First-principles data

Formula & Space group & Case & Functional & Remark & Lattice thermal conductivity κL at 200 K [W/m·K] & Lattice thermal conductivity κL at 400 K [W/m·K] & Lattice thermal conductivity κL at 600 K [W/m·K] \\
\hline
4H-silicon carbide & P63mc & Fe_Si center, polytype 4H, site Si_h, q = +1, unpaired electrons: 1, N_def = 1E20 cm^-3, carrier scattering excluded, direction-averaged & HSE06 (partly with r2SCAN force constants) + T-matrix and Boltzmann transport & the same calculation in r2SCAN missed its lab check on dopants that give free carriers; the defect's scattering is probably a little low; leaves out scattering by the defect's spin or reorientation; from a small supercell, whose images affect the defect strongly & 409 & 165 & 110 \\
bixbyite In2O3 & Ia-3 & F on O's site, charge +1, no free-carrier scattering, 1e20 defects/cm³ & HSE06 (partly with r2SCAN force constants) + T-matrix and Boltzmann transport & the same calculation in r2SCAN missed its lab check on dopants that give free carriers; the defect's scattering is probably a little low; the change in the bonds probably reaches beyond the atoms calculated & 21.0 & 9.06 & 6.09 \\
MgO & Fm-3m & Y on Mg's site, charge +1, no free-carrier scattering, 1e20 defects/cm³ & PBEsol (partly with r2SCAN force constants) + T-matrix and Boltzmann transport & the same calculation in r2SCAN missed its lab check on dopants that give free carriers; the defect's scattering is probably a little low & 57.3 & 30.5 & 20.4 \\
zinc-blende GeSi & - & H_i center, ordered model, q = -1, n_def = 1×10²⁰ cm⁻³, without phonon-carrier scattering & PBEsol (partly with r2SCAN force constants) + T-matrix and Boltzmann transport & the same calculation in r2SCAN missed its lab check on dopants that give free carriers; from a small supercell, whose images affect the defect strongly; the real, disordered material conducts heat much less well & 101 & 53.4 & 36.7 \\
diamond cubic silicon & - & N_Si center, charge state +1, free-carrier scattering neglected, defect concentration 1 × 10²⁰ cm⁻³ & PBEsol (partly with r2SCAN force constants) + T-matrix and Boltzmann transport & the same calculation in r2SCAN missed its lab check on dopants that give free carriers & 168 & 72.5 & 46.8 \\
B3 aluminum arsenide & - & Si_Al center, charge state +1, free-carrier scattering neglected, defect concentration 1 × 10²⁰ cm⁻³ & r2SCAN + T-matrix and Boltzmann transport & this method missed its lab check on dopants that give free carriers; the defect's scattering is probably a little low & 115 & 55.6 & 35.3 \\
ZnInGaO4 (indium gallium zinc oxide) & R3m & Y_Ga center, ordered model, q = 0, defect density 1e20 cm⁻³, orientational average & HSE06 (partly with r2SCAN force constants) + T-matrix and Boltzmann transport & the same calculation in r2SCAN missed its lab check; the real, disordered material conducts heat much less well & 38.7 & 16.5 & 10.5 \\
c-boron nitride & - & O_i center, neutral charge state, defect density 1×10²⁰ cm⁻³ & HSE06 (partly with r2SCAN force constants) + T-matrix and Boltzmann transport & the same calculation in r2SCAN missed its lab check; from a small supercell, whose images affect the defect strongly & 837 & 373 & 303 \\
alpha-Al2O3 & R-3c & Zn on Al's site, charge -1, no free-carrier scattering, 1e20 defects/cm³, averaged over directions & PBEsol (partly with r2SCAN force constants) + T-matrix and Boltzmann transport & the same calculation in r2SCAN missed its lab check on dopants that give free carriers; the defect's scattering is probably a little low & 49.4 & 21.4 & 14.3 \\
alpha-gallium oxide & R-3c & In_Ga center, neutral defects, 1 × 10²⁰ cm⁻³, directionally averaged & HSE06 (partly with r2SCAN force constants) + T-matrix and Boltzmann transport & the same calculation in r2SCAN missed its lab check & 23.2 & 10.2 & 6.76 \\
cubic indium phosphide & F-43m & H_P center, defect charge +2, H in a relaxed off-site position, scattering by free carriers excluded, 1e20 defects per cm³ & r2SCAN + T-matrix and Boltzmann transport & this method missed its lab check on dopants that give free carriers; the defect's scattering is probably a little low & 20.2 & 12.4 & 9.09 \\
wurtzite ZnO & P63mc & Fe on Zn's site, charge +1, 5 unpaired electrons, no free-carrier scattering, 1e20 defects/cm³, averaged over directions & PBEsol (partly with r2SCAN force constants) + T-matrix and Boltzmann transport & the same calculation in r2SCAN missed its lab check on dopants that give free carriers; the defect's scattering is probably a little low; leaves out scattering by the defect's spin or reorientation & 71.6 & 30.2 & 18.1 \\